PBEsol on r2SCAN geometries gives W dissolved in TiSi (space group Pnma) (rich limits set by the pure elements or spontaneous vacancies, ignoring other compounds) (remark: the same calculation in r2SCAN missed its lab check) an activation energy for Ti-vacancy-mediated diffusion at equilibrium under Ti-rich conditions, referenced to the most stable site of 7.29 eV and a Si-rich equilibrium activation enthalpy of diffusion via V_Ti, with its most stable site as the zero of energy of 5.58 eV.
optB86b-vdW on r2SCAN geometries predicts that dissolved Cr in Ti2N (space group P42/mnm) (rich limits set by the pure elements or spontaneous vacancies, ignoring other compounds) (remark: the same calculation in r2SCAN missed its lab check) has an activation energy for Ti-vacancy-mediated diffusion at equilibrium under Ti-rich conditions, referenced to the most stable site of 6.29 eV and a N-rich equilibrium activation enthalpy of diffusion via V_Ti, with its most stable site as the zero of energy of 4.12 eV.
optB86b-vdW on r2SCAN geometries predicts that Ga dissolved in TiB2 (space group P6/mmm) (rich limits set by the pure elements or spontaneous vacancies, ignoring other compounds) (remark: the same calculation in r2SCAN missed its lab check; may not be converged with the cell's size; this route is in doubt) has an activation energy for Ti-vacancy-mediated diffusion at equilibrium under Ti-rich conditions, referenced to the most stable site of 13.20 eV and a B-rich equilibrium activation enthalpy of diffusion via V_Ti, with its most stable site as the zero of energy of 6.90 eV.
RPBE on r2SCAN geometries gives Fe dissolved in TiC (space group Fm-3m) (rich limits set by the pure elements or spontaneous vacancies, ignoring other compounds) (remark: the same calculation in r2SCAN missed its lab check; this route is in doubt) an activation energy for Ti-vacancy-mediated diffusion at equilibrium under Ti-rich conditions, referenced to the most stable site of 9.10 eV, a Ti-rich equilibrium activation enthalpy of diffusion via V_C, with its most stable site as the zero of energy of 3.44 eV, a C-rich equilibrium activation enthalpy of diffusion via V_Ti, with its most stable site as the zero of energy of 8.60 eV and an activation energy for C-vacancy-mediated diffusion at equilibrium under C-rich conditions, referenced to the most stable site of 4.94 eV.